| formula | space group | system | theory | remark | result |
|---|---|---|---|---|---|
| L12 NbRu3 | - | - | r2SCAN | not checked against measurements | product ρλ of resistivity and mean free path (constant mean free path) 4.87 ×10⁻¹⁶ Ω m² |
| self-trapped holes (a peroxide at charge +2) in amorphous In-Ga-Zn oxide (In:Ga:Zn = 2:1:2) | - | Fermi level at the conduction band minimum, against the perfect film | HSE06 (relaxed in HSE06) | a learned potential made the glass; not checked against measurements, and a related check on crystals missed | standard deviation over sites at the top of the valence band of the formation energy (charge +2) 0.53 eV; standard deviation over sites at the top of the valence band of the formation energy (charge +1) 0.15 eV |
| amorphous SiO2 with 1.4 free OH groups per square nanometre | - | ligand transfer O* + SO2Cl2 → O-SO2Cl* + Cl*, which hands Cl to a top Si atom (originally bonded to 4 O), A = 1.45 nm² per surface cell | ωB97M-V//r²SCAN+rVV10 with a CCSD(T) cluster correction | not checked against measurements; one patch of a glass that a learned potential made; the site is in a strained three-membered ring; the surface is metastable, as it has a lower form | activation barrier (from the adsorbed state) 2.62 eV; transition-state energy (relative to the separated reactants) 1.94 eV; reverse barrier 3.52 eV; overall barrier (largest rise from any state to a later one) 2.62 eV |
| perovskite phase of LaGaO3 | - | equilibrium Pnma lattice, pseudocubic a, b, c from shortest to longest, single domain under constant strain at 0 K | LDA | - | static permittivity along a 24.5; static permittivity along b 26.6; static permittivity along c 26.6 |
| β-silicon nitride | - | point defect As_Si, spin magnetic moments of 1 and 0 μB in charge states 0 and -1, respectively, metastable in charge state 0 | DD-r²SCAN | it has rearranged away from the named sites; one charge is never the lowest (negative U) | mass-weighted displacement ΔQ between the charge states (0/-1) 1.06 amu^½ Å; largest displacement of an atom between the charge states (0/-1) 0.11 Å |
| the gas-phase dissociative ionization e⁻ + TiCp(NH2)3 → Ti(NH2)3⁺ + Cp + 2 e⁻ | - | - | ωB97M-V//ωB97X-D3(BJ) | not checked against measurements | thermochemical threshold energy at 0 K 9.64 eV |
| single Y atom on freestanding 1T-SnS2 monolayer with two S vacancies at nearest sites on opposite faces | - | adsorption geometry, 46-atom sheet under periodic boundary conditions | HSE06+rVV10 on r²SCAN+rVV10 geometries | - | highest filled level relative to the vacuum (on the atom's side) -5.66 eV; lowest empty level relative to the vacuum (on the atom's side) -4.78 eV |
| gaseous InMe(PH3) | - | name: methyl(phosphine)indium | ωB97M-V//ωB97X-D3(BJ) | not checked against measurements; more diffuse functions might bind the anion more | adiabatic electron affinity 0.02 eV; anion vertical detachment energy 0.09 eV |
| reaction Co(iPr-dad)2(g) + 37/2 AlH(CH3)2(g) → CoAl(s) + 35/2 AlH2(CH3)(g) + 21/2 CH3CCH(g) + 4 HCN(g) + 14 H2(g) | - | iPr-dad: 1,4-diisopropyl-1,4-diazabutadiene | ωB97M-V with measured sublimation enthalpies and rev-vdW-DF2's formation energy of the solid | this method missed its lab check | reaction enthalpy at 298 K 37.41 eV |
| hydrogenated amorphous silicon carbonitride (a-SiCN:H, 39 at.% H, Si36N22C28H54 cell) | - | one Ar atom, most stable site in a single supercell, center 2.23 Å from the nearest unperturbed host atom, shortest guest–host distance d(Ar–H) = 2.72 Å, static | r²SCAN+rVV10 | the glass is a bond-switching model | Bader charge of Ar -0.01 e; largest displacement of an atom of the glass 1.82 Å; strain energy of the glass 0.04 eV |
| polar Pca2₁ phase of ZrO2 with 6.25 cat.% Sc and compensating vacancies on 1.56% of O sites | - | (111)-oriented film at -2% biaxial strain, single Zr30Sc2O63 special quasirandom structure | HSE06 on r²SCAN+rVV10 geometries | not checked against measurements | calculated band gap (counting any defect levels) 4.89 eV |
| coordination change in water from six-coordinate octahedral [VCl5(H2O)] to five-coordinate trigonal bipyramidal [VCl5] (both in the singlet state) | - | mass-balanced with liquid-phase water | LC-ωPBE-D3(BJ)/SMD//B3LYP-D4 with no outer waters | not checked against measurements | standard Gibbs energy change at 25 °C 12.5 kJ/mol |
| cyclo[CH2CH2CH2CH2CH2CH2]* on Ru(10-11) | - | - | optB88-vdW//rev-vdW-DF2 | the same calculation in rev-vdW-DF2 missed its lab check | adsorption energy (negative if bound) -0.83 eV; formation energy (against CH4(g) and H2(g)) 3.00 eV |
| MeOH adsorbed on bare GaN(10-10) | - | coverage 1.01 per nm², intact | r²SCAN+rVV10 | at best metastable, as a reacted form is lower in r2SCAN+rVV10 | shortest bond from adsorbate O to surface Ga 2.04 Å; largest change in C-O bond length on adsorption 0.029 Å; largest change in O-H bond length on adsorption 0.012 Å; largest change in C-H bond length on adsorption -0.006 Å |
| gas-phase dissociative ionization e⁻ + ZrCpH3 → ZrCpH2 + H⁺ + 2 e⁻ | - | - | CCSD(T)//ωB97X-D3(BJ) | not checked against measurements | thermochemical threshold energy at 0 K 16.71 eV |
| reaction Al(CH3)3* → Al(CH3)2* + CH3* on Al-terminated RuAl(100) precovered with 6.5 CH3 per nm² | - | lateral cell area: 1.07 nm² | RPBE//rev-vdW-DF2 | the layer rearranges into a higher form than its reference, and a lower one may exist; only an estimate, as no saddle converged; the reactant is unbound in this method, so this means little | activation barrier from the adsorbed reactant 2.11 eV |
| Ta2C (tantalum hemicarbide) | P-3m1, No. 164 | W in solid solution, rich limits from the elemental reference phases or the onset of spontaneous vacancy formation, neglecting secondary compound phases | PBEsol on r²SCAN geometries | the same calculation in r2SCAN missed its lab check | equilibrium activation energy of diffusion by Ta vacancies, from its most stable site (Ta-rich) 9.48 eV; equilibrium activation energy of diffusion by Ta vacancies, from its most stable site (C-rich) 8.48 eV |
| added Mg atom in hydrogenated amorphous silicon carbide with 42% H (SiC:H) | - | charge state +2, EF at midgap, averaged over the lowest-energy site of each cell | r²SCAN+rVV10 on r²SCAN geometries | not checked against measurements; the glass is a bond-switching model | solution energy (against bulk Mg) 2.73 eV; solution energy (against a free Mg atom) 0.91 eV |
| zinc-blende gallium(III) arsenide | - | point defect As_Ga, energetically preferred configuration in each charge state | HSE06 | - | relaxation volume (charge 0) 10.9 Å³; slope of the formation energy with tensile biaxial strain in the (001) plane (charge 0) -56 meV/%; slope of the formation energy with tensile strain under uniaxial stress along [110] (charge 0) -28 meV/% |
| tetragonal P42/nmc Hf0.5Zr0.5O2 with Gd and Ta substituting 3.12% and 3.12% of the cations, respectively | - | cell and ions relaxed to zero stress, single Hf15Zr15GdTaO64 SQS cell | PBEsol | not checked against measurements; the cell is held, and may deform if free | mean optical permittivity 5.38 |
| amorphous multicomponent oxide with In, Ga and Zn cations in a mole ratio of 1:3:2 | - | Zn atom (bonded to 4 O at 1.94 to 2.05 Å), quenched, defect-free, sample ID 4 | HSE06 on r²SCAN geometries | such values missed their lab check; a learned potential made the glass; the sign means little, as η is near 1 | quadrupole coupling C_Q of ⁶⁷Zn 7.7 MHz |
| adsorbed CH2CHCHO on Rh(111) | - | - | detailed balance with unit sticking on RPBE//rev-vdW-DF2 | the same calculation in rev-vdW-DF2 missed its lab check on binding energies | log10 of the desorption rate constant in s⁻¹ (200 °C) 11.1; log10 of the desorption rate constant in s⁻¹ (300 °C) 12.4; log10 of the desorption rate constant in s⁻¹ (400 °C) 13.3 |
| Zr3Al | Pm-3m, No. 221 | Al_Zr–V_Zr defect complex | PBEsol | the same calculation in r2SCAN missed its lab check on diffusion in compounds | effective formation energy (stoichiometric crystal at 300 °C) 2.93 eV |
| reaction N2* → 2 N* on Si-terminated C49-TiSi2(021) (axes a < c < b) | - | - | harmonic transition-state theory on RPBE//rev-vdW-DF2 | - | log10 of the backward rate constant in s⁻¹ (300 °C, per site at unit coverages) -7.6; log10 of the reaction probability per collision from the gas (300 °C) -9.0 |
| wurtzite AlN with 8.33% In on the cation sublattice, the In atoms occupying only every other basal plane | - | Al44In4N48 cell at its equilibrium lattice parameters | r²SCAN+rVV10 | - | mean Bader charge of Al 2.50 e; mean Bader charge of In 1.56 e; mean Bader charge of N -2.42 e |
| Y–O cleavage reaction Y(OH)2(H2O)–OSi(OH)3 + HF + H3O⁺ in water (yttrium silicate cluster model) | - | 3 more waters included explicitly, 1 mol dm⁻³ etchant with its components already associated, metal first takes up the new ligand | ωB97M-V/SMD//B3LYP-D4 | this method missed its lab check; the metal has fewer neighbors than in many solids, so may react far more easily than its film; the metal may hold too few waters; ωB97M-V's barriers on metals are below measured ones; forms with a further bridge, which can be much lower, were left out | gas-phase electronic part of the Gibbs energy barrier at 25 °C 79.8 kJ/mol; continuum solvation part of the Gibbs energy barrier at 25 °C -38.3 kJ/mol; zero-point part of the Gibbs energy barrier at 25 °C 4.2 kJ/mol; thermal enthalpy part of the Gibbs energy barrier at 25 °C -5.5 kJ/mol; entropic (-TΔS) part of the Gibbs energy barrier at 25 °C 11.5 kJ/mol |
| amorphous multicomponent oxide with In, Ga and Zn cations in a mole ratio of 5:1:6 | - | Zn atom (bonded to 4 O; 3.87 Å from the defect) at an O vacancy (charge 0; the missing O was bonded to 3 In and 1 Zn; nearest metals In at 1.5 Å, Zn at 1.8 Å, In at 2.3 Å, In at 2.9 Å and Zn at 3.3 Å) | HSE06 on r²SCAN geometries | such values missed their lab check; a learned potential made the glass | quadrupole coupling C_Q of ⁶⁷Zn -13.1 MHz |
| gaseous CuF⁺ | - | doublet, cation of: copper monofluoride | ωB97X-D3(BJ) | - | Hirshfeld charge on the Cu atom 1.21 e; Hirshfeld charge on the F atom -0.21 e; Hirshfeld spin population on the Cu atom 0.68; Hirshfeld spin population on the F atom 0.32 |
| 2H-tungsten diselenide | - | point defect O_Se, 2H polytype, at the measured lattice, charge 0, C3v symmetry, local vibrational mode: the 2nd highest of 3, 2-fold degenerate | PBEsol | - | harmonic wavenumber 484 cm-1 |
| the aqueous cleavage of the B-O bond of [B(OH)3-OSiH3]⁻ (a cluster model of borosilicate glass) by HF2⁻ | - | 3 further explicit waters, etchant at 1 mol/L, dissociative path | B3LYP-D4/C-PCM | this method missed its lab check; continuum solvation is poor at so high a charge | Gibbs energy rise at 25 °C (between the two points that set ωB97M-V's barrier) 36.6 kJ/mol |
| layered hexagonal (held flat) ZnO with Mg on 50% of the cation sites | - | clamped to the wurtzite phase's (0001) plane at -3% biaxial strain, one quasi-random Zn24Mg24O48 cell | r²SCAN+rVV10 | - | volume per cation site 22.22 Å³; c/a ratio 1.642; mean in-plane stress (positive if tensile) -23.3 GPa |
| a-Al2O3 slab with 7.2 surface OH per nm² | - | reaction O-H* + MoO2Cl2 → O-MoO2Cl* + HCl at a full inhibitor layer of 1-octanethiol (bound by OctSH + OH* → C8H17S* + H2O; 4.5 per nm²), slab cell with a surface area of 1.11 nm² | r²SCAN+rVV10 | not checked against measurements; an unconfirmed saddle; one patch of a glass that a learned potential made; the slab has a lower form | transition-state energy (relative to the separated reactants) 1.25 eV; activation barrier (from the adsorbed state) 1.66 eV |